Calculated properties

the aqueous cleavage of the Si-N bond of Si(NH2)3-N(CH3)SiH3 (a cluster model of SiCN) by OH⁻, 3 further explicit waters, etchant at 1 mol/L, associative path by ωB97M-V/C-PCM//B3LYP-D4 (remark: this method missed its lab check) => reactant-complex free energy at 25 °C, referenced to the free reactants 35.3 kJ/mol, first transition-state free energy referenced to the reactants at infinite separation (silicon–oxygen bond formation, 25 °C) 68.2 kJ/mol, ΔG of the first intermediate (adduct) vs. separated reactants at 25 °C 45.1 kJ/mol, G$_{rel}$ of the 2nd TS (H transfer, 25 °C, reference: reactants at infinite separation) 51.4 kJ/mol, ΔG of the second intermediate vs. separated reactants (adduct, 25 °C) 14.0 kJ/mol, ΔG(INT3, adduct) vs. separated reactants at 25 °C 73.0 kJ/mol
the aqueous cleavage of the Ge-O bond of Ge(OH)2F-OGe(OH)3 (a cluster model of GeO2) by OH⁻, 3 further explicit waters, etchant at 1 mol/L, associative path by LC-ωPBE-D3(BJ)/SMD//B3LYP-D4 (remark: this method missed its lab check) => reactant-complex free energy at 25 °C, referenced to the free reactants -25.7 kJ/mol, free energy of TS1 (Ge–O formation with H transfer) relative to the isolated reactants at 25 °C -8.0 kJ/mol, free energy of the adduct intermediate relative to the isolated reactants at 25 °C -61.2 kJ/mol, Gibbs free energy of TS2 (Ge–O bond cleavage) relative to the separated reactants at 25 °C -3.0 kJ/mol, relative Gibbs energy of the post-reaction complex (25 °C, separated reactants as zero) -58.0 kJ/mol
aqueous cleavage of the Si-H bond of Si(SiH3)(NH2)(OH)-H (a cluster model of silicon with nitrogen) by HF2⁻, 1 M etchant, 3 more waters treated explicitly, associative channel by ωB97M-V/SMD//B3LYP-D4 (remark: this method missed its lab check) => reactant-complex free energy at 25 °C, referenced to the free reactants 27.6 kJ/mol, first transition-state free energy referenced to the reactants at infinite separation (silicon–fluorine bond formation, 25 °C) 35.4 kJ/mol, ΔG of the first intermediate (adduct) vs. separated reactants at 25 °C -26.0 kJ/mol, ΔG$_{TS2}$ (Si-O bond forming + H transfer, T = 25 °C, relative to the free reactants) 48.2 kJ/mol, ΔG of the second intermediate vs. separated reactants (adduct, 25 °C) 11.5 kJ/mol, Gibbs energy of the third transition state relative to the separated reactants (Si-H breaks and H transfer, 25 °C) 41.0 kJ/mol
breaking of the Si-N bond by HF$_2$⁻(aq) in SiN_x modeled as the cluster Si(NH$_2$)$_2$F-NH$_2$, 1 M etchant, 3 more waters treated explicitly, associative channel by ωB97M-V/C-PCM//B3LYP-D4 (remark: this method missed its lab check) => reactant-complex free energy at 25 °C, referenced to the free reactants 43.4 kJ/mol, first transition-state free energy referenced to the reactants at infinite separation (silicon–fluorine bond formation, 25 °C) 53.1 kJ/mol, ΔG of the first intermediate (adduct) vs. separated reactants at 25 °C -17.6 kJ/mol, ΔG of the second intermediate vs. separated reactants (adduct, 25 °C) -18.4 kJ/mol, Gibbs free energy of TS2 (Si–N bond cleavage) relative to the separated reactants at 25 °C -1.0 kJ/mol, relative Gibbs energy of the post-reaction complex (25 °C, separated reactants as zero) -59.5 kJ/mol
aqueous-phase hydrolysis of the Si–O linkage in Si(OSiH$_3$)$_2$(CH$_3$)-OSiH$_3$, a cluster mimicking a low-dielectric-constant organosilicate, with the assistance of NH$_3$, 1 M etchant, 3 more waters treated explicitly, associative channel by LC-ωPBE-D3(BJ)/SMD//B3LYP-D4 (remark: this method missed its lab check) => reactant-complex free energy at 25 °C, referenced to the free reactants 31.3 kJ/mol, free energy of TS1 (Si–O formation with H transfer) relative to the isolated reactants at 25 °C 66.0 kJ/mol, free energy of the adduct intermediate relative to the isolated reactants at 25 °C 55.9 kJ/mol, Gibbs free energy of TS2 (Si–O bond cleavage) relative to the separated reactants at 25 °C 76.7 kJ/mol, relative Gibbs energy of the post-reaction complex (25 °C, separated reactants as zero) 25.8 kJ/mol
attack of OH⁻(aq) that breaks the In–O bond of In(OH)$_2$(H$_2$O)-OSi(OH)$_3$ (a cluster representing indium silicate), with 3 extra water molecules treated explicitly, 1 mol L⁻¹ etchant, via hydrolysis by r2SCAN-D4/SMD//B3LYP-D4 (remark: this method missed its lab check; includes the metal's uptake of water; the metal may hold too few waters; forms with a further bridge, which can be much lower, were left out) => reactant-complex free energy at 25 °C, referenced to the free reactants -69.4 kJ/mol, ΔG‡ (In–O cleavage, 25 °C, vs. separated reactants) -44.1 kJ/mol, relative Gibbs energy of the post-reaction complex (25 °C, separated reactants as zero) -50.7 kJ/mol
breaking of the Si-N bond of the SiN_x model cluster Si(NH$_2$)$_2$(OH)-NH$_2$ by the HF/H$_3$O⁺ pair in water, 3 extra explicit H2O, [preassociated etchant] = 1 M, associative mechanism by PBE0-D3(BJ)/SMD//B3LYP-D4 (remark: this method missed its lab check) => reactant-complex free energy at 25 °C, referenced to the free reactants -41.3 kJ/mol, first transition-state free energy referenced to the reactants at infinite separation (silicon–fluorine bond formation, 25 °C) -22.6 kJ/mol, free energy of the adduct intermediate relative to the isolated reactants at 25 °C -122.8 kJ/mol, Gibbs free energy of TS2 (Si–N bond cleavage) relative to the separated reactants at 25 °C -72.4 kJ/mol, relative Gibbs energy of the post-reaction complex (25 °C, separated reactants as zero) -172.4 kJ/mol
Si–Si bond cleavage in the silicon cluster model Si(SiH$_3$)$_2$(OH)-SiH$_3$ by HF and H$_3$O⁺ in aqueous solution, 3 extra explicit H2O, [preassociated etchant] = 1 M, associative mechanism by r2SCAN-D4/SMD//B3LYP-D4 (remark: this method missed its lab check) => reactant-complex free energy at 25 °C, referenced to the free reactants 24.5 kJ/mol, free energy of activation from the separated reactants to the first transition state at 25 °C (Si–F bond formation with 3 hydrogen transfers) 77.9 kJ/mol, free energy of the adduct intermediate relative to the isolated reactants at 25 °C 79.7 kJ/mol, G$_{rel}$ of TS2 (Si–Si scission + 2 H transfers, 25 °C, zero at isolated reactants) 125.9 kJ/mol
cleavage of the Si–O bond by HF in water for the Si(OH)F$_2$-OSiH$_3$ cluster model of SiO$_2$, 1 M etchant, 3 more waters treated explicitly, associative channel by LC-ωPBE-D3(BJ)/SMD//B3LYP-D4 (remark: this method missed its lab check) => reactant-complex free energy at 25 °C, referenced to the free reactants 18.5 kJ/mol, free energy of activation from the separated reactants to the first transition state at 25 °C (Si–F bond formation with 2 hydrogen transfers) 38.4 kJ/mol, ΔG of the first intermediate (adduct) vs. separated reactants at 25 °C 10.8 kJ/mol, ΔG of the second intermediate vs. separated reactants (adduct, 25 °C) 30.8 kJ/mol, ΔG(separated reactants → Si-O cleavage TS3) at 25 °C 36.8 kJ/mol, relative Gibbs energy of the post-reaction complex (25 °C, separated reactants as zero) 22.7 kJ/mol
GeH(GeH$_3$)$_2$-H + H$_2$O$_2$ reaction (Ge–H oxidation, aqueous, Ge cluster model), 1 further explicit water, etchant at 1 mol/L, one-step oxidation by ωB97M-V/C-PCM//B3LYP-D4 (remark: this method missed its lab check) => reactant-complex free energy at 25 °C, referenced to the free reactants 43.3 kJ/mol, relative Gibbs energy of the post-reaction complex (25 °C, separated reactants as zero) -317.5 kJ/mol
aqueous oxidation of the Si-Si bond of SiH2(SiH3)-SiH3 (a cluster model of silicon) by H2O2 with F⁻, 3 additional explicit water molecules, 1 M preassociated etchant, stepwise oxidation by r2SCAN-D4/SMD//B3LYP-D4 (remark: this method missed its lab check) => reactant-complex free energy at 25 °C, referenced to the free reactants 24.2 kJ/mol, free energy of activation from the separated reactants to the first transition state at 25 °C (Si–O bond formation with 2 hydrogen transfers) 66.8 kJ/mol, free energy of the intermediate before bond cleavage with respect to the isolated reactants at 25 °C 65.5 kJ/mol, relative Gibbs energy of TS2 at 25 °C (forming Si–O, breaking Si–Si and O–O, 4 H transfers, separated reactants = 0) 64.4 kJ/mol, relative Gibbs energy of the post-reaction complex (25 °C, separated reactants as zero) -458.2 kJ/mol
the aqueous cleavage of the Si-Si bond of SiH(SiH3)2-SiH3 (a cluster model of silicon) by NH2O⁻, 3 further explicit waters, etchant at 1 mol/L, associative path by LC-ωPBE-D3(BJ)/SMD//B3LYP-D4 (remark: this method missed its lab check) => reactant-complex free energy at 25 °C, referenced to the free reactants 28.5 kJ/mol, first transition-state free energy referenced to the reactants at infinite separation (silicon–oxygen bond formation, 25 °C) 34.8 kJ/mol, ΔG of the first intermediate (adduct) vs. separated reactants at 25 °C 20.2 kJ/mol, G$_{rel}$ of intermediate 2 after bond scission and attachment of a new group to the center (25 °C, reference: separated reactants) 66.5 kJ/mol, Gibbs free energy of TS3 (Si–O bond formation with H transfer) relative to the separated reactants at 25 °C 84.9 kJ/mol, relative Gibbs energy of the post-reaction complex (25 °C, separated reactants as zero) -37.1 kJ/mol
aqueous cleavage of the Si-O bond of Si(CH3)(OH)2-OSiH3 (a cluster model of a low-k organosilicate) by water (helped by H2PO4⁻), 1 M etchant, 3 more waters treated explicitly, associative channel by r2SCAN-D4/SMD//B3LYP-D4 (remark: this method missed its lab check) => reactant-complex free energy at 25 °C, referenced to the free reactants 8.3 kJ/mol, free energy of the adduct intermediate relative to the isolated reactants at 25 °C 76.0 kJ/mol, relative Gibbs energy of the post-reaction complex (25 °C, separated reactants as zero) 16.4 kJ/mol
the aqueous cleavage of the Si-O bond of Si(NHSiH3)(OSiH3)(OH)-OSiH3 (a cluster model of silicon oxynitride) by HF2⁻, 3 further explicit waters, etchant at 1 mol/L, associative path by PBE0-D3(BJ)/SMD//B3LYP-D4 (remark: this method missed its lab check) => reactant-complex free energy at 25 °C, referenced to the free reactants 14.4 kJ/mol, first transition-state free energy referenced to the reactants at infinite separation (silicon–fluorine bond formation, 25 °C) 48.9 kJ/mol, ΔG of the first intermediate (adduct) vs. separated reactants at 25 °C 37.0 kJ/mol, ΔG of the second intermediate vs. separated reactants (adduct, 25 °C) 38.1 kJ/mol, ΔG(separated reactants → Si-O cleavage TS3) at 25 °C 50.0 kJ/mol, relative Gibbs energy of the post-reaction complex (25 °C, separated reactants as zero) 15.3 kJ/mol
the aqueous oxidation of the Si-Si bond of Si(OH)F-Si on an edge of a ten-atom cage cut from silicon and capped with H, as on a (100) face (a cluster model of silicon) by H2O2, 3 further explicit waters, etchant at 1 mol/L, multistep oxidation by PBE0-D3(BJ)/SMD//B3LYP-D4 (remark: this method missed its lab check) => reactant-complex free energy at 25 °C, referenced to the free reactants 17.3 kJ/mol, free energy of the adduct intermediate relative to the isolated reactants at 25 °C 47.8 kJ/mol, Gibbs energy at 25 °C of the second activated complex (formation of Si–O, scission of Si–Si and O–O, transfer of hydrogen) taking the separated reactants as zero 60.3 kJ/mol, relative Gibbs energy of the post-reaction complex (25 °C, separated reactants as zero) -487.6 kJ/mol
aqueous cleavage of the Ga-N bond of Ga(OH)2(H2O)-NHGa(OH)2(H2O) (a cluster model of GaN) by NH2OH (by its O), with 3 extra explicit water molecules and 1 M etchant, route where the new group first attaches to the metal by r2SCAN-D4/SMD//B3LYP-D4 (remark: this method missed its lab check; includes the metal's uptake of water; the metal may hold too few waters; forms with a further bridge, which can be much lower, were left out) => reactant-complex free energy at 25 °C, referenced to the free reactants -24.7 kJ/mol, first transition-state free energy referenced to the reactants at infinite separation (gallium–oxygen bond formation, 25 °C) 17.2 kJ/mol, free energy at 25 °C of the intermediate with the bond unbroken and a new non-aqua ligand on the metal centre, relative to the isolated reactants -20.8 kJ/mol, Gibbs free energy of TS2 (Ga–N bond cleavage) relative to the separated reactants at 25 °C 33.0 kJ/mol, relative Gibbs energy of the post-reaction complex (25 °C, separated reactants as zero) -37.1 kJ/mol
aqueous cleavage of the Si-Si bond of Si(SiH3)(PH2)(OH)-SiH3 (a cluster model of silicon with phosphorus) by water, neat H₂O, associative path, 3 added explicit H₂O by PBE0-D3(BJ)/SMD//B3LYP-D4 (remark: this method missed its lab check) => reactant-complex free energy at 25 °C, referenced to the free reactants 8.9 kJ/mol, free energy of the adduct intermediate relative to the isolated reactants at 25 °C 88.3 kJ/mol, G$_{rel}$ of TS2 (Si–Si scission + 2 H transfers, 25 °C, zero at isolated reactants) 105.1 kJ/mol, relative Gibbs energy of the post-reaction complex (25 °C, separated reactants as zero) -60.2 kJ/mol
Si–O bond cleavage in the low-k organosilicate cluster model Si(CH$_3$)(OH)$_2$–OSiH$_3$ by two HF molecules in aqueous solution, 3 extra explicit H2O, [preassociated etchant] = 1 M, associative mechanism by PBE0-D3(BJ)/SMD//B3LYP-D4 (remark: this method missed its lab check) => reactant-complex free energy at 25 °C, referenced to the free reactants 21.5 kJ/mol, first transition-state free energy referenced to the reactants at infinite separation (silicon–fluorine bond formation, 25 °C) 72.2 kJ/mol, ΔG of the first intermediate (adduct) vs. separated reactants at 25 °C 57.3 kJ/mol, TS2 free energy vs. free reactants (3 H transfers, 25 °C) 59.5 kJ/mol, ΔG of the second intermediate vs. separated reactants (adduct, 25 °C) 51.1 kJ/mol, relative Gibbs energy of the post-reaction complex (25 °C, separated reactants as zero) 11.5 kJ/mol
cleavage of the Hf–O bond by H$_3$PO$_4$ in water for the Hf(OH)$_3$-OHf(OH)$_3$ cluster model of HfO$_2$, with 3 extra explicit water molecules and 1 M etchant, route where the new group first attaches to the metal by r2SCAN-D4/SMD//B3LYP-D4 (remark: this method missed its lab check; includes the metal's uptake of water; the metal may hold too few waters; forms with a further bridge, which can be much lower, were left out) => reactant-complex free energy at 25 °C, referenced to the free reactants -97.0 kJ/mol, first transition-state free energy referenced to the reactants at infinite separation (hafnium–oxygen bond formation, 25 °C) -68.2 kJ/mol, free energy at 25 °C of the intermediate with the bond unbroken and a new non-aqua ligand on the metal centre, relative to the isolated reactants -124.1 kJ/mol, Gibbs free energy of TS2 (Hf–O bond cleavage) relative to the separated reactants at 25 °C -79.7 kJ/mol, relative Gibbs energy of the post-reaction complex (25 °C, separated reactants as zero) -81.3 kJ/mol
the aqueous cleavage of the Ge-O bond of Ge(OH)3-OGe(OH)3 (a cluster model of GeO2) by acetic acid, 3 further explicit waters, etchant at 1 mol/L, associative path by r2SCAN-D4/SMD//B3LYP-D4 (remark: this method missed its lab check) => reactant-complex free energy at 25 °C, referenced to the free reactants 2.0 kJ/mol, first transition-state free energy referenced to the reactants at infinite separation (germanium–oxygen bond formation, 25 °C) 31.7 kJ/mol, ΔG of the first intermediate (adduct) vs. separated reactants at 25 °C 14.1 kJ/mol, G$_{rel}$ of the 2nd TS (H transfer, 25 °C, reference: reactants at infinite separation) 18.3 kJ/mol, ΔG of the second intermediate vs. separated reactants (adduct, 25 °C) 21.5 kJ/mol, ΔG(separated reactants → Ge-O cleavage TS3) at 25 °C 35.0 kJ/mol
cleavage of the Si–O bond by HCl in water for the Si(OSiH$_3$)$_3$-OH cluster model of SiO$_2$, 3 additional explicit water molecules, 1 M preassociated etchant, direct pathway without adduct formation by PBE0-D3(BJ)/SMD//B3LYP-D4 (remark: this method missed its lab check) => reactant-complex free energy at 25 °C, referenced to the free reactants 18.9 kJ/mol, Gibbs free energy of the transition state (Si–Cl formation, Si–O cleavage, 2 H transfers) relative to the separated reactants at 25 °C 88.1 kJ/mol, relative Gibbs energy of the post-reaction complex (25 °C, separated reactants as zero) 60.6 kJ/mol
the aqueous cleavage of the Si-N bond of Si(NH2)2F-NHSiH3 (a cluster model of silicon nitride) by F⁻ with NH4⁺, 3 further explicit waters, etchant at 1 mol/L, its parts already together, associative path by r2SCAN-D4/SMD//B3LYP-D4 (remark: this method missed its lab check) => reactant-complex free energy at 25 °C, referenced to the free reactants 15.9 kJ/mol, first transition-state free energy referenced to the reactants at infinite separation (silicon–fluorine bond formation, 25 °C) 28.8 kJ/mol, ΔG of the first intermediate (adduct) vs. separated reactants at 25 °C 1.2 kJ/mol, G$_{rel}$ of the 2nd TS (H transfer, 25 °C, reference: reactants at infinite separation) 19.0 kJ/mol, ΔG of the second intermediate vs. separated reactants (adduct, 25 °C) 17.8 kJ/mol, ΔG(separated reactants → Si-N cleavage TS3) at 25 °C 25.4 kJ/mol
the aqueous cleavage of the Si-O bond of Si(NH2)3-OSiH3 (a cluster model of silicon oxynitride) by HF2⁻, 3 further explicit waters, etchant at 1 mol/L, associative path by r2SCAN-D4/SMD//B3LYP-D4 (remark: this method missed its lab check) => reactant-complex free energy at 25 °C, referenced to the free reactants 13.6 kJ/mol, first transition-state free energy referenced to the reactants at infinite separation (silicon–fluorine bond formation, 25 °C) 25.0 kJ/mol, ΔG of the first intermediate (adduct) vs. separated reactants at 25 °C -38.5 kJ/mol, TS2 free energy vs. free reactants (2 H transfers, 25 °C) 20.8 kJ/mol, ΔG of the second intermediate vs. separated reactants (adduct, 25 °C) 23.0 kJ/mol, Gibbs free energy of TS3 (Si-O bond cleavage and H transfer) relative to the separated reactants at 25 °C 43.0 kJ/mol
the aqueous cleavage of the Sn-O bond of Sn(CH3)(OH)2-OSn(OH)2CH3 (a cluster model of a tin-oxo resist) by acetic acid, 3 further explicit waters, etchant at 1 mol/L, a path on which the metal first binds the new group by ωB97M-V/C-PCM//B3LYP-D4 (remark: this method missed its lab check; includes the metal's uptake of water; the metal may hold too few waters; forms with a further bridge, which can be much lower, were left out) => reactant-complex free energy at 25 °C, referenced to the free reactants 0.2 kJ/mol, free energy at 25 °C of the intermediate with the bond unbroken and a new non-aqua ligand on the metal centre, relative to the isolated reactants -31.9 kJ/mol, relative Gibbs energy of the post-reaction complex (25 °C, separated reactants as zero) -14.8 kJ/mol
H$_3$O⁺-assisted hydrolysis of Ge(OH)$_3$–OGeH$_3$ (a cluster mimicking GeO$_2$) at the Ge–O bond in water, 1 M etchant, 3 more waters treated explicitly, associative channel by ωB97M-V/SMD//B3LYP-D4 (remark: this method missed its lab check; probably too high, as the hydronium must stay beside the bond) => reactant-complex free energy at 25 °C, referenced to the free reactants 33.1 kJ/mol, free energy of TS1 (Ge–O formation with H transfer) relative to the isolated reactants at 25 °C 37.8 kJ/mol, free energy of the adduct intermediate relative to the isolated reactants at 25 °C 33.6 kJ/mol, ΔG(TS2, Ge–O cleavage + 2 H transfers) vs. separated reactants at 25 °C 54.0 kJ/mol, relative Gibbs energy of the post-reaction complex (25 °C, separated reactants as zero) 35.2 kJ/mol
aqueous-phase Si–N bond cleavage by H2O in the silicon nitride model cluster Si(NH$_2$)$_3$-N(SiH$_3$)$_2$, neat H₂O, associative path, 3 added explicit H₂O by PBE0-D3(BJ)/SMD//B3LYP-D4 (remark: this method missed its lab check) => reactant-complex free energy at 25 °C, referenced to the free reactants 3.7 kJ/mol, first transition-state free energy referenced to the reactants at infinite separation (silicon–oxygen bond formation, 25 °C) 77.0 kJ/mol, ΔG of the first intermediate (adduct) vs. separated reactants at 25 °C -3.9 kJ/mol, ΔG of the second intermediate vs. separated reactants (adduct, 25 °C) 52.4 kJ/mol, ΔG(separated reactants → Si-N cleavage TS3) at 25 °C 62.9 kJ/mol, relative Gibbs energy of the post-reaction complex (25 °C, separated reactants as zero) -45.1 kJ/mol
breaking of the B–O bond in the [B(OH)$_3$-OSiH$_3$]⁻ cluster model of borosilicate glass by aqueous HF$_2$⁻, dissociative route in 1 M etchant with 3 extra explicit solvent waters by DLPNO-CCSD(T)/CBS//B3LYP-D4 plus ωB97M-V/SMD solvation (remark: this method missed its lab check; continuum solvation is poor at so high a charge) => reactant-complex free energy at 25 °C, referenced to the free reactants 22.9 kJ/mol, Gibbs energy of the first transition state relative to the separated reactants (B-O breaks and H transfer, 25 °C) 49.9 kJ/mol, G$_{INT}$ − ΣG(isolated reactants) at 25 °C for the bond-broken intermediate with the vacated site unoccupied 3.8 kJ/mol, Gibbs free energy of TS2 (B–F bond formation) relative to the separated reactants at 25 °C 38.1 kJ/mol, relative Gibbs energy of the post-reaction complex (25 °C, separated reactants as zero) 4.8 kJ/mol
water attack on Ge(SiH$_3$)F$_2$–H (molecular model of SiGe) with Ge–H bond scission in the aqueous phase, neat H₂O, associative path, 3 added explicit H₂O by ωB97M-V/SMD//B3LYP-D4 (remark: this method missed its lab check) => reactant-complex free energy at 25 °C, referenced to the free reactants 18.4 kJ/mol, free energy of TS1 (Ge–O formation with H transfer) relative to the isolated reactants at 25 °C 59.5 kJ/mol, free energy of the adduct intermediate relative to the isolated reactants at 25 °C 34.1 kJ/mol, relative Gibbs energy of TS2 (Ge-H cleavage and H transfer, 25 °C, separated reactants = 0) 118.9 kJ/mol, relative Gibbs energy of the post-reaction complex (25 °C, separated reactants as zero) 0.6 kJ/mol
H$_3$O⁺-assisted hydrolysis of GaCl$_2$(H$_2$O)–PH$_2$ (a cluster mimicking GaP) at the Ga–P bond in water, with 3 extra water molecules treated explicitly, 1 mol L⁻¹ etchant, via hydrolysis by PBE0-D3(BJ)/SMD//B3LYP-D4 (remark: this method missed its lab check; includes the metal's uptake of water; the metal may hold too few waters) => reactant-complex free energy at 25 °C, referenced to the free reactants 18.7 kJ/mol, Gibbs free energy change from the isolated reactants to the first transition state, which involves hydrogen transfer, at 25 °C 44.5 kJ/mol, Gibbs free energy of the intermediate (bond intact, no new ligand other than water on the metal) relative to the separated reactants at 25 °C 16.5 kJ/mol, Gibbs free energy of TS2 (Ga–P bond cleavage) relative to the separated reactants at 25 °C 22.2 kJ/mol, relative Gibbs energy of the post-reaction complex (25 °C, separated reactants as zero) 8.7 kJ/mol
the aqueous oxidation of the Ge-Si bond of GeH2(SiH3)-SiH3 (a cluster model of SiGe) by HO2⁻, 2 further explicit waters, etchant at 1 mol/L, multistep oxidation by DLPNO-CCSD(T)/CBS//B3LYP-D4 plus ωB97M-V/SMD solvation (remark: this method missed its lab check) => reactant-complex free energy at 25 °C, referenced to the free reactants 31.3 kJ/mol, free energy of the intermediate before bond cleavage with respect to the isolated reactants at 25 °C 17.2 kJ/mol, Gibbs energy of the second transition state relative to the separated reactants (Ge-O forms, Ge-Si breaks and O-O breaks, 25 °C) 39.7 kJ/mol, relative Gibbs energy of the post-reaction complex (25 °C, separated reactants as zero) -416.9 kJ/mol
aqueous etch step in which water breaks the Si-O bond of SiF$_3$-OGe(OH)$_3$ (cluster model for SiGe oxide), neat H₂O, associative path, 3 added explicit H₂O by ωB97M-V/SMD//B3LYP-D4 (remark: this method missed its lab check) => reactant-complex free energy at 25 °C, referenced to the free reactants 8.8 kJ/mol, first transition-state free energy referenced to the reactants at infinite separation (silicon–oxygen bond formation, 25 °C) 20.5 kJ/mol, ΔG of the first intermediate (adduct) vs. separated reactants at 25 °C 10.0 kJ/mol, G$_{rel}$ of the 2nd TS (H transfer, 25 °C, reference: reactants at infinite separation) 18.2 kJ/mol, ΔG of the second intermediate vs. separated reactants (adduct, 25 °C) 3.7 kJ/mol, ΔG(TS3, H transfer) vs. separated reactants at 25 °C 19.1 kJ/mol
cleavage of the Ge-H bond in Ge(GeH$_3$)$_2$F-H (Ge cluster model) by aqueous HF$_2$⁻, 1 M etchant, 3 more waters treated explicitly, associative channel by LC-ωPBE-D3(BJ)/SMD//B3LYP-D4 (remark: this method missed its lab check) => reactant-complex free energy at 25 °C, referenced to the free reactants 26.9 kJ/mol, free energy of the adduct intermediate relative to the isolated reactants at 25 °C 25.5 kJ/mol, relative Gibbs energy of TS2 (Ge-H cleavage and H transfer, 25 °C, separated reactants = 0) 128.7 kJ/mol, relative Gibbs energy of the post-reaction complex (25 °C, separated reactants as zero) 6.8 kJ/mol